First-principles data

crystal	symmetry	case	method	result
Ru5Al7Si	I4mm	-	r2SCAN, from the Fermi surface	mean plasma frequency 2.58 eV
LaLuYO3(OH)Se	R-3m	-	optB86b-vdW	density 6.55 g/cm³
ScZrFe2RuAl	Cmc2_1	-	r²SCAN	bulk modulus 136 GPa
Ca3MgSnTe5	R3m	-	r2SCAN+rVV10	magnetic moment 0.00 μB per atom
Hf2In2N	P-3m1	-	r²SCAN	density 10.98 g/cm³; cohesive energy 5.30 eV/atom; states at Fermi level 0.513 per eV per atom
zirconium(IV) oxide	P2_1/m	-	r²SCAN	Debye mean of the sound speeds 3.49 km/s; highest sound speed in any direction 7.03 km/s; lowest sound speed in any direction 2.00 km/s; acoustic impedance of a polycrystal 30.5 MRayl; least lattice thermal conductivity at 300 K by Cahill's model 1.08 W/(m K)
NaLa2Zr2Ta3S10	Cm	-	r²SCAN	magnetic moment 0.00 μB per atom
NbVPt4	Pmmm	-	r2SCAN+rVV10	density 16.97 g/cm³; energy above competing phases 28 meV/atom; cohesive energy 6.71 eV/atom; states at Fermi level 0.49 per eV per atom
Sr3SnSe2S2	Cm	-	r2SCAN+rVV10	static permittivity that screens a point charge 15.1
La7Ni4Sb3Te6	P31m	-	r2SCAN+rVV10	shear modulus 21 GPa; Young's modulus 55 GPa
cation-ordered orthorhombic zinc titanium nitride(1 1 0)	-	-	r²SCAN	ionization energy 4.89 eV
MnTi2O6(2 0 -3)	C2/m	on: cation, u: Mn 0	r2SCAN+U with 0 eV on Mn	adsorption energy of H2O on a metal or metalloid ion -1.08 eV; adsorption energy of NH3 on a metal or metalloid ion -1.57 eV; adsorption energy of H2O on a metal or metalloid ion less that of NH3 0.49 eV